r²SCAN molecular dynamics run on Cl-modified a-HfO₂ (O → 2 Cl, 2.5 per nm²), initially bare, recoil ejection of HfCl from the surface, kick along the outward normal to the group HfCl as a whole with ligands that it shared with its neighbours, which has 3 Hf-O, 3 Hf-Cl and 1 Cl-Hf bonds to the surface and whose Hf lies 3.63 Å below the highest atom, 1.19 nm² cell at 0 K (remark: not checked against measurements; may be off, as the trajectory didn't conserve energy well; it passes close to another atom; a learned potential made the glass; the threshold for a recoil of one of its atoms alone could be quite different) finished: threshold recoil energy (at which the Hf leaves as HfCl4) = 18.8 eV
r²SCAN molecular dynamics run on OH-terminated a-InGaZnO₄, reconstructed, then dosed with HF at 3.4 nm⁻², recoil ejection of Zn from the surface, kick along the outward normal to the Zn atom, which has 3 Zn-O and 1 Zn-F bonds to the surface and lies 1.29 Å below the highest atom, 1.16 nm² cell at 0 K (remark: not checked against measurements; may be off, as the trajectory didn't conserve energy well; a learned potential made the glass) finished: threshold recoil energy (at which the Zn leaves as ZnF(OH)) = 9.97 eV